Computed values

When the reaction of H3O⁺(aq) with the low-k SiOCH model cluster Si(OH)3-CH3 that hydrolyzes the Si–C bond (1 further explicit water, etchant at 1 mol/L, dissociative path) is calculated with ωB97M-V/C-PCM//B3LYP-D4 (remark: this method missed its lab check; in ωB97M-V/SMD it lies below a neighboring minimum, so is no barrier from that side; with so few waters the separated reactants lie too high, so the etchant seems too reactive), the relative free energy of the second transition structure (H transfer) at 25 °C, with the sum of the isolated reactants set to zero is 118.9 kJ mol⁻¹.
When the aqueous cleavage of the Si-Ge bond of SiH2(GeH3)-GeH3 (a cluster model of SiGe) by HF2⁻ (2 further explicit waters, etchant at 1 mol/L, associative path) is calculated with r2SCAN-D4/SMD//B3LYP-D4 (remark: this method missed its lab check; no saddle was found, so a constrained structure stands in for it), the Gibbs free energy of TS2 (Si–Ge bond cleavage) relative to the separated reactants at 25 °C is 81.6 kJ mol⁻¹.